With PBEsol on HSE06 geometries, we obtain for La on Hf's site next to Zr on Hf's site in monoclinic HfO2 (P21/c) (charge 0, spin 1/2, about C1 symmetry, nucleus: Hf with 7 O at 2.03 to 2.22 Å, 3.12 Å from the atom with the most spin) (remark: the isotropic part lacks core polarization) an isotropic ¹⁷⁷Hf hyperfine coupling a of -6.73 MHz and an axial ¹⁷⁷Hf hyperfine coupling b (A∥ = a + 2b) of -0.24 MHz.